Calculated properties

| compound | space group | case | method | typical nearest-neighbor distance d(Ta–Ta) [Å] | typical nearest-neighbor distance from Ta to W [Å] | typical nearest-neighbor distance from Ta to C [Å] | typical nearest-neighbor distance d(W–W) [Å] | typical nearest-neighbor distance from W to C [Å] | typical nearest-neighbor distance d(C–C) [Å] |
|---|---|---|---|---|---|---|---|---|---|
| hexagonal tungsten monocarbide (WC) | P-6m2, hexagonal | Ta randomly substituted for W, c = 11.8/100 per lattice site, or 24% relative to W sites only | PBEsol | 2.89 | 2.84 | 2.21 | 2.84 | 2.18 | 2.81 |